Simulation summary

| crystal | symmetry | method | remark | energy relative to the composition-weighted average of Ca2Ir2GaSi and Ca2Ru2GaSi in their P4mm forms [meV per atom] |
|---|---|---|---|---|
| Ca4Ru3IrGa2Si2 | Fmm2, No. 42 | r2SCAN+rVV10 | doubtful: it includes the strain energy of another functional's geometry | -11.91 |